First-principles data

Crystal, System, Theory, Remark, "I_IR per cell (in-plane, x + y) [km/mol]"
a-SiO₂ with 4.1 surface OH sites per nm², "band of the C-H stretch of CH bonded to two C and Ru (4 modes per cell) at the reacting site before the step O-H* + O-Ru(EtCp)* → (O)2Ru* + EtCpH (earlier: Ru(EtCp)(dmpd) binds at O-H and loses dmpd as Hdmpd; dmpd = 2,4-dimethylpentadienyl), simulation cell of 1.5 nm²", DFT (PBEsol), "not checked against measurements; one small patch, and a learned potential made the glass; rough, from few k-points", 4.7